Within r2SCAN+rVV10, initially bare HfO2(-111) (monoclinic phase) + 6.9 HF/nm² adsorbed (1.31 nm² cell) (remark: a rebuilt layer, which a real surface needn't reach) is found to have a mean Bader charge of added H bonded to 1 O of 0.64 e and a mean H-O bond length for added H bonded to 1 O of 0.976 Å.

Within r2SCAN+rVV10, hydroxylated bixbyite In2O3(111) [3.4 bridging OH nm⁻², 3.4 OH nm⁻² → F] (1.78 nm² cell) is found to have a mean Bader charge of added F bonded to 2 In of -0.78 e and a mean F-In bond length for added F bonded to 2 In of 2.236 Å.

initially bare Ru(0001), after adsorbing 7.9 S per nm² (0.76 nm² cell) was studied in r2SCAN+rVV10, where its mean Bader charge (added S bonded to 3 Ru, in an hcp hollow) equals -0.39 e and its mean S-Ru bond length (added S bonded to 3 Ru, in an hcp hollow) equals 2.289 Å.

hydroxylated α-Al2O3(0001) at 15.3 bridging OH per 100 Å², after replacing 10.2 OH per 100 Å² by F (1.37 nm² cell) was studied in r2SCAN+rVV10, where its mean Bader charge of added F bonded to 2 Al equals -0.90 e and its mean F-Al bond length for added F bonded to 2 Al equals 1.823 Å.

Within r2SCAN+rVV10, the previously adsorbate-free (110) face of rutile-structure TiO2 loaded with 3.5 HBr per square nanometer (1.15 nm² cell) (remark: sensitive to the slab's thickness) is found to have a mean Bader charge of added H bonded to 1 O of 0.62 e and a mean H-O bond length for added H bonded to 1 O of 0.977 Å.

initially unpassivated nickel (110) surface with hydrogen adsorbed to an areal density of 23.6 atoms/nm² (0.68 nm² cell) was studied in r2SCAN+rVV10 (remark: its electronic state is in doubt), where its mean Bader charge of added H bonded to 2 Ni equals -0.20 e and its mean H-Ni bond length for added H bonded to 2 Ni equals 1.596 Å.

Within r2SCAN+rVV10, initially bare ZrO2(-111) (monoclinic phase) + 3.0 HF/nm² adsorbed (1.33 nm² cell) (remark: a rebuilt layer, which a real surface needn't reach) is found to have a mean Bader charge of added F bonded to 1 Zr of -0.78 e and a mean F-Zr bond length for added F bonded to 1 Zr of 2.047 Å.

an initially bare wurtzite ZnO(10-10) slab with 8.9 adsorbed HBr per nm² (1.34 nm² cell) was studied in r2SCAN+rVV10 (remark: a rebuilt layer, which a real surface needn't reach), where its mean Bader charge of added H bonded to 1 O equals 0.61 e and its mean H-O bond length for added H bonded to 1 O equals 0.979 Å.

Within r2SCAN+rVV10, AlN(10-10), bare before modification, with each of 6.5 N per nm² replaced by 3 F (0.93 nm² cell) (remark: a rebuilt layer, which a real surface needn't reach) is found to have a mean Bader charge of added F bonded to 2 Al of -0.91 e and a mean F-Al bond length for added F bonded to 2 Al of 1.823 Å.

initially bare Ir(100), after adsorbing 3.4 H per nm² (1.18 nm² cell) was studied in r2SCAN+rVV10, where its mean Bader charge of added H bonded to 2 Ir equals -0.14 e and its mean H-Ir bond length for added H bonded to 2 Ir equals 1.789 Å.

Within r2SCAN+rVV10, Si(100)-(2×1), with one H on each dimer atom, after adsorbing 5.1 HF per nm² (1.18 nm² cell) (remark: a rebuilt layer, which a real surface needn't reach) is found to have a mean Bader charge of added F bonded to 1 Si of -0.87 e and a mean F-Si bond length for added F bonded to 1 Si of 1.583 Å.

initially unpassivated aluminum (111) surface with bromine adsorbed to an areal density of 14.5 atoms/nm² (0.83 nm² cell) was studied in r2SCAN+rVV10 (remark: a rebuilt layer, which a real surface needn't reach), where its Bader charge averaged over added bromine atoms that each bind 2 Al and sit over 0.6 Å below one or more of those equals -0.82 e and its mean bonded Br–Al interatomic distance for introduced bromine (coordinated by 2 Al, at least one exceeding its height by more than 0.6 Å) equals 2.526 Å.

a rearranged NH2- and NH-terminated amorphous Si3N4 surface in which 2.6 NH2 groups per nm² have been replaced by chlorine (1.16 nm² cell) was studied in r2SCAN+rVV10 (remark: one patch of a glass that a learned potential made), where its mean Bader charge of added Cl bonded to 1 Si equals -0.79 e and its mean Cl-Si bond length for added Cl bonded to 1 Si equals 2.074 Å.

Mo(110) + 0.5 ML O (2×1, 3-fold hollow) + 7.2 F(ads) per nm² (1.12 nm² cell) was studied in r2SCAN+rVV10 (remark: a rebuilt layer, which a real surface needn't reach), where its mean Bader charge of added F bonded to 3 Mo equals -0.68 e and its mean F-Mo bond length for added F bonded to 3 Mo equals 2.200 Å.

Within r2SCAN+rVV10, the restructured bare (010) surface of β-Ga2O3 following adsorption of 0.7 molecules of HF per square nanometer (1.37 nm² cell) (remark: a rebuilt layer, which a real surface needn't reach) is found to have a mean Bader charge of added F bonded to 2 Ga of -0.78 e and a mean F-Ga bond length for added F bonded to 2 Ga of 1.951 Å.

Si0.5Ge0.5(100), with OH on each dimer's Si and H on its Ge, on alternate sides of the row, after replacing 2.4 OH per nm² by Cl (1.23 nm² cell) was studied in r2SCAN+rVV10 (remark: one random arrangement of the alloy), where its mean Bader charge of added Cl bonded to 1 Si equals -0.78 e and its mean Cl-Si bond length for added Cl bonded to 1 Si equals 2.079 Å.

Within r2SCAN+rVV10, initially bare α-MoO3(010), after adsorbing 0.8 HF per nm² (1.29 nm² cell) (remark: the slab may be too thin) is found to have a mean Bader charge of added H bonded to 1 F of 0.73 e and a mean H-F bond length for added H bonded to 1 F of 0.932 Å.

silanol-terminated alpha-cristobalite SiO2 (101) surface (4.9 single OH/nm²) after a HCl uptake of 4.9 molecules/nm² (1.63 nm² cell) was studied in r2SCAN+rVV10, where its mean Bader charge of added Cl bonded to 1 H equals -0.43 e and its mean Cl-H bond length for added Cl bonded to 1 H equals 1.344 Å.

RuO2(110), bare before modification, with each of 0.9 O per nm² replaced by 2 Cl (1.18 nm² cell) was studied in r2SCAN+rVV10, where its mean Bader charge of added Cl bonded to 2 Ru equals -0.46 e and its mean Cl-Ru bond length for added Cl bonded to 2 Ru equals 2.391 Å.

a rearranged form of bare C54-TiSi2(001), after adsorbing 15.3 Cl per nm² (1.57 nm² cell) was studied in r2SCAN+rVV10 (remark: a rebuilt layer, which a real surface needn't reach), where its mean Bader charge of added Cl bonded to 1 Si equals -0.75 e and its mean Cl-Si bond length for added Cl bonded to 1 Si equals 2.035 Å.

Within r2SCAN+rVV10, initially unpassivated copper (111) surface with oxygen adsorbed to an areal density of 6.1 atoms/nm² (0.66 nm² cell) is found to have a mean Bader charge (added O bonded to 3 Cu, in an hcp hollow) of -0.97 e and a mean O-Cu bond length (added O bonded to 3 Cu, in an hcp hollow) of 1.865 Å.

Within r2SCAN+rVV10, the previously adsorbate-free (110) face of rutile-structure SnO2 loaded with 4.7 HCl per square nanometer (1.29 nm² cell) (remark: sensitive to the slab's thickness) is found to have a mean Bader charge of added H bonded to 1 O of 0.63 e and a mean H-O bond length for added H bonded to 1 O of 0.987 Å.

Within r2SCAN+rVV10, HF-covered MgO(100) (11.4 HF/nm², initially bare) (1.41 nm² cell) (remark: a rebuilt layer, which a real surface needn't reach) is found to have a mean Bader charge of added F bonded to 3 Mg of -0.91 e and a mean F-Mg bond length for added F bonded to 3 Mg of 2.004 Å.

monolayer MoS2 + 1.4 F/nm² adsorbed (1.40 nm² cell) was studied in r2SCAN+rVV10, where its mean Bader charge of added F bonded to 1 S equals -0.62 e and its mean F-S bond length for added F bonded to 1 S equals 1.699 Å.